Simulation summary

MgHg3S2Te2 (Cm)
functional: HSE12+SOC
cell volume per atom: 29.5 A^3/atom

Ge2Sb2Se5 (Cm)
functional: DFT (PBEsol)
cell volume per atom: 25.1 A^3/atom